First-principles data

Ti2MoGa2 (space group P4/mbm) by r2SCAN => density of states within about 0.2 eV of the Fermi energy 0.608 states/eV per atom